DFT results

DFT-LDA run on PbTi₄SiC₂ in P6̄m2 finished: volume = 14 Å³/atom
r2SCAN meta-GGA run on HfNi6Ge6 in P6/mmm, -1.5% biaxial strain in the (0001) plane finished: lattice constant a = 4.992 Å, lattice constant c = 7.784 Å, density = 9.552 g/cm³, mean distance to the nearest neighbour = 2.449 Å, shortest distance from Ni to its first shell of neighbours = 2.420 Å, longest distance from Ni to its first shell of neighbours = 2.593 Å
PET-OMat-S (machine-learned potential) run on NiPtCoSi₃ in Pmm2, (100) biaxial strain, ε_∥ = +1%, ε_⊥ = 0 (remark: doubtful: it relaxed to a cell whose proportions differ from the given one's by over 8%) finished: energy relative to the unstrained cell = 3.066 meV/atom, mean in-plane stress, positive in tension = 3.520 GPa
PET-MAD-S 1.6 (machine-learned potential) run on Mo₃Ta₄ in I4/mmm finished: elastic constant C44 = 70.24 GPa, Poisson's ratio (Hill average) = 0.307, longitudinal speed of sound in a polycrystal = 4.467 km/s, transverse speed of sound in a polycrystal = 2.357 km/s, elastic Debye temperature = 305.0 K
r2SCAN meta-GGA run on InN in P4₂/mnm finished: density = 6.541 g/cm³, mean distance to the nearest neighbour = 2.135 Å, lattice constant a = 6.069 Å, lattice constant c = 3.552 Å, mean distance from the N site to its 4 nearest neighbours = 2.166 Å; vs measured: InN (P63mc): density 6.81 g/cm³ (298 K)
OFR2 run on GaIn₂Zr in I4/mmm finished: energy of formation = -0.4 eV/atom
HSE06 hybrid DFT run on HfVO4 in C2/m finished: largest spin moment on one atom = 1.008 μB
HSE06 hybrid DFT run on SnPt₆Nb in P4/mmm finished: volume = 16 Å³/atom